tin on the zinc site near the interface of a-Al₂O₃ on a-InGaZn₄O₇, 0.3 Å deep in the a-Al₂O₃ layer measured from interface 2, bonded to 3 O
functional: HISS
remark: one site in one model; a metastable level in HSE06; the same calculation in HSE06 missed its lab check
thermodynamic transition level ε(+2/+1) relative to the valence band maximum of amorphous InGaZn₄O₇: 2.68 eV
thermodynamic transition level ε(+1/0) relative to the valence band maximum of amorphous InGaZn₄O₇: 2.18 eV